Calculated properties

Formula; Space group; Functional; Remark; Effective mass of electrons [m₀]
W2MoO9; Cmmm, #65; DFT (PBE); doubtful; 0.24